Simulation summary

| formula | space group | case | theory | remark | result |
|---|---|---|---|---|---|
| orthorhombic SrY2O4 (strontium yttrium oxide) | Cmcm | sodium-on-strontium substitution (Na_Sr), 1 of 4 replaced | SCAN+rVV10 | doubtful: it includes the strain energy of another functional's geometry | substitution energy E_sub 4.9 eV |
| monoclinic C2 F4 Lu3 Sc1 | Cm | - | DFT-PBEsol | doubtful | orientationally averaged effective hole mass (harmonic average) 0.938 m0 |
| rhombohedral Ga7AlP8 (gallium aluminum phosphide) | R3m | zinc-on-gallium substitution (Zn_Ga) (site 1 of 7), 1 of 21 replaced | DFT-HSE06 | doubtful: a label or description may not fit the structure that was computed | calculated largest spacing between adjacent energy levels near the Fermi level 1.987 eV |
| ScMnSi (scandium manganese silicide) | - | (100) film, slab thickness of about 8 Å, indexed in the ordered cell, Mn atoms nearest the surface replaced with V | PBEsol+DMFT | - | calculated bandgap 0.0 eV |
| trigonal Al2 Mg2 S3 Te2 | P-3m1 | sheet, 1-layer | rev-vdW-DF2 | - | E_vac − E_CBM 3.0 eV |
| trigonal Mg-Rh-In compound MgRh3In2 (10-10) surface | P-3m1 | 7.7 Å thin film | MACE-MPA-0 (machine-learned potential) | - | E_surf 1.6 J/m^2 |
| monoclinic Be2 Cu4 Ge1 S8 Sn1 | C2 | - | PBEsol+U | - | volume 17 Å^3/atom |
| monoclinic Ta-Ru compound Ta5Ru (100) surface | C2/m | 19.4 Å thin film | DFT (LDA) | - | electronic density of states near the Fermi level (within about 0.2 eV) 0.848 states/eV per atom |
| CaTlBr3 (calcium thallium bromide) | - | indium-on-calcium substitution (In_Ca) in a sheet, 1 of 6 replaced | DFT-PBEsol | - | VBM depth below vacuum 4.6 eV |
| monoclinic Ga6 P5 Sb1 | Cm | lead-on-gallium substitution (Pb_Ga) (site 1 of 4), 1 of 18 replaced | PET-OMat-S (machine-learned potential) | - | substitution energy E_sub 1.2 eV |
| monoclinic Be1 Cu3 Se2 Te2 | C2 | - | vdW-DF-cx | - | electronic density of states near the Fermi level (within about 0.4 eV) 0.589 states/eV per atom |
| triclinic HfZrSi4 (hafnium zirconium silicide) | P-1 | - | PET-OMAD-S (machine-learned potential) | - | volume 16 Å^3/atom |
| tetragonal Ge1 Hf1 S1 (100) surface | P4/nmm | 7.2 Å thin film | DFT-r2SCAN | doubtful: it includes the strain energy of another functional's geometry | E_surf 1.2 J/m^2 |
| tetragonal As1 Ga1 In1 Sb1 (110) surface | P4mm | 16.1 Å thin film | DFT-r2SCAN | - | WF 4.3 eV |
| trigonal La9In3N2 (lanthanum indium nitride) | P-3m1 | oxygen-on-nitrogen substitution (O_N), 1 of 4 replaced | DFT-HSE06 | - | electronic density of states near the Fermi level (within about 0.4 eV) 0.599 states/eV per atom |
| cubic Mg-Ti-Au-Ag compound MgTiAuAg (110) surface | F-43m | 6.8 Å thin film | DFT-r2SCAN | - | mean nearest-neighbour (NN) spacing 2.715 Å; film thickness (nucleus to nucleus) 4.873 Å; minimum interatomic distance 2.624 Å |